DFT results

When Mg₂SeS (No. 115) (donors: 5, acceptors: 5, bias: 0.3, share: 32) is calculated with Kwant, on bands from HSE06's form (at 32% exact exchange) with spin-orbit coupling (remark: or less), the peak forward tunnelling current is -6 log₁₀ of A/cm².
We ran Kwant, on bands from HSE06 with spin-orbit coupling on BaCaSn (Pnma) and found that its peak forward tunnelling current is 2.5 log₁₀ of A/cm², its tunnelling resistance at zero bias is -4.5 log₁₀ of Ω cm² and its tunnelling current at a reverse bias of 0.3 V is 5.8 log₁₀ of A/cm².
We ran Kwant, on bands from HSE06 with spin-orbit coupling on β-silver gallate and found that its peak forward tunnelling current is -2.7 log₁₀ of A/cm², its tunnelling resistance at zero bias is 0.69 log₁₀ of Ω cm² and its tunnelling current at a reverse bias of 0.3 V is 1.8 log₁₀ of A/cm².
We ran Kwant, on bands from HSE06 with spin-orbit coupling on wurtzite-derived Mg₂SbN₃ and found that its peak forward tunnelling current is -0.69 log₁₀ of A/cm², its tunnelling resistance at zero bias is -1 log₁₀ of Ω cm² and its tunnelling current at a reverse bias of 0.3 V is 1.5 log₁₀ of A/cm².
When the rubidium copper selenide Rb₃CuSe₂ (No. 167) is calculated with Kwant, on bands from HSE06 with spin-orbit coupling (remark: or less), the peak forward tunnelling current is -6 log₁₀ of A/cm².
When CsCu5Se3 (Pmma) is calculated with Kwant, on bands from HSE06 with spin-orbit coupling, the peak forward tunnelling current is 1.94 log₁₀ of A/cm², the tunnelling resistance at zero bias is -3.9 log₁₀ of Ω cm² and the tunnelling current at a reverse bias of 0.3 V is 4.2 log₁₀ of A/cm².
When Sr₂SbH (No. 123) (donors: 5, acceptors: 5, bias: 0.3, permittivity: 16.5) is calculated with Kwant, on bands from HSE06 with spin-orbit coupling (remark: or less, for an indirect gap, without phonons, with a chosen permittivity of 16.5), the peak forward tunnelling current is -6 log₁₀ of A/cm².
When chalcopyrite magnesium silicon diphosphide is calculated with Kwant, on bands from HSE06 with spin-orbit coupling, the peak forward tunnelling current is -2.31 log₁₀ of A/cm², the tunnelling resistance at zero bias is 0.6 log₁₀ of Ω cm² and the tunnelling current at a reverse bias of 0.3 V is -0.5 log₁₀ of A/cm².
We ran Kwant, on bands from HSE06 with spin-orbit coupling on the rubidium copper sulfide RbCu₅S₃ (No. 51) and found that its peak forward tunnelling current is -0.63 log₁₀ of A/cm², its tunnelling resistance at zero bias is -1.7 log₁₀ of Ω cm² and its tunnelling current at a reverse bias of 0.3 V is 3.6 log₁₀ of A/cm².
When MgBeSi₂P₄ (No. 82) is calculated with Kwant, on bands from HSE06 with spin-orbit coupling, the peak forward tunnelling current is -3.8 log₁₀ of A/cm², the tunnelling resistance at zero bias is 1.8 log₁₀ of Ω cm² and the tunnelling current at a reverse bias of 0.3 V is -0.39 log₁₀ of A/cm².
We ran Kwant, on bands from HSE06 with spin-orbit coupling on LiInGeO4 (Pnma) (remark: or less) and found that its peak forward tunnelling current is -6 log₁₀ of A/cm² and its tunnelling current at a reverse bias of 0.3 V is -6 log₁₀ of A/cm².
When In₂SeS₂ (No. 109) is calculated with Kwant, on bands from HSE06 with spin-orbit coupling, the peak forward tunnelling current is -4.9 log₁₀ of A/cm², the tunnelling resistance at zero bias is 3 log₁₀ of Ω cm² and the tunnelling current at a reverse bias of 0.3 V is -1.7 log₁₀ of A/cm².
When Mg₂GaSbN₄ (No. 31) is calculated with Kwant, on bands from HSE06 with spin-orbit coupling, the peak forward tunnelling current is -4 log₁₀ of A/cm², the tunnelling resistance at zero bias is 2.1 log₁₀ of Ω cm² and the tunnelling current at a reverse bias of 0.3 V is -0.75 log₁₀ of A/cm².
We ran Kwant, on bands from HSE06 with spin-orbit coupling on CuInGeSe₄ (No. 82) and found that its peak forward tunnelling current is 2.9 log₁₀ of A/cm², its tunnelling resistance at zero bias is -4.3 log₁₀ of Ω cm² and its tunnelling current at a reverse bias of 0.3 V is 4.5 log₁₀ of A/cm².
We ran Kwant, on bands from HSE06 with spin-orbit coupling on LiInGe₂O₆ (No. 15) (remark: or less, for an indirect gap, without phonons) and found that its peak forward tunnelling current is -6 log₁₀ of A/cm² and its tunnelling current at a reverse bias of 0.3 V is -6 log₁₀ of A/cm².
When the calcium magnesium sulfide CaMgS₂ (No. 166) is calculated with Kwant, on bands from HSE06 with spin-orbit coupling (remark: or less, for an indirect gap, without phonons), the peak forward tunnelling current is -6 log₁₀ of A/cm² and the tunnelling current at a reverse bias of 0.3 V is -6 log₁₀ of A/cm².
When BeSiP₂ (No. 122) is calculated with Kwant, on bands from HSE06 with spin-orbit coupling, the peak forward tunnelling current is -2.47 log₁₀ of A/cm², the tunnelling resistance at zero bias is 0.5 log₁₀ of Ω cm² and the tunnelling current at a reverse bias of 0.3 V is 0.6 log₁₀ of A/cm².